Simulation summary

AgTl4Na3I8 (space group R-3m)
functional: r2SCAN+rVV10
6s orbital population per Tl atom (occupied states): 2.0
normalized first moment of the occupied Tl 6s projected density of states about the VBM: -4.29 eV
6p orbital population per Tl atom (occupied states): 1.0
4d orbital population per Ag atom (occupied states): 9.9
normalized first moment of the occupied Ag 4d projected density of states about the VBM: -2.73 eV
5p orbital population per I atom (occupied states): 5.4

Al2La5Te2 (space group Cmce)
functional: r2SCAN+rVV10
EFG V_zz (Al): 0.69 ×10²¹ V/m²
electric field gradient asymmetry η at the aluminum nucleus: 0.91
Al NQCC (absolute value): 2.45 MHz
frequency of the uppermost Al NQR line: 0.658 MHz
EFG V_zz (Te): 0.54 ×10²¹ V/m²
electric field gradient asymmetry η at the tellurium nucleus: 0.90

BeCaKF5 (space group C2/c)
functional: r2SCAN
3p orbital population per K atom (occupied states): 6.0
normalized first moment of the occupied K 3p projected density of states about the VBM: -9.16 eV
2p orbital population per F atom (occupied states): 5.7
normalized first moment of the occupied F 2p projected density of states about the VBM: -1.05 eV

C4H2F2N2O3 (space group P2_12_12_1)
functional: HSE06
calculated direct gap E_g^dir: 5.04 eV
calculated fundamental gap including spin–orbit effects: 5.02 eV

Sn4Au3PtLa2 (space group P-4m2)
functional: r2SCAN
mean Bader charge on lanthanum atoms: 1.63 e
mean Bader charge on platinum atoms: -1.22 e
mean Bader charge on gold atoms: -1.12 e
mean Bader charge on tin atoms: 0.33 e

Al8Pd4Y (space group I4/mmm)
functional: r2SCAN
plasma frequency: 4.65 eV
rms band velocity at the Fermi level: 7.30 ×10⁵ m/s
resistivity–mean free path product (ρλ): 17.8 ×10⁻¹⁶ Ω m²
ħω_p,min: 4.36 eV
ω_p,max: 4.79 eV
electrical resistivity times electron mean free path (ρ·λ) for transport along the best axis: 17.5 ×10⁻¹⁶ Ω m²

HfMnLiS4 (space group Imma)
functional: r2SCAN shifted to the HSE06 gap
long-wavelength refractive index: 2.99
optical dielectric constant: 8.97
n at 589 nm: 2.38
optical anisotropy Δn in the long-wavelength limit: 0.173
birefringence at a wavelength of 589 nm: 0.585
photon energy at which the direct absorption coefficient reaches 1 μm⁻¹: 1.24 eV

Rh3YbC (space group Pm-3m)
functional: r2SCAN
volume per atom: 14.1 Å^3/atom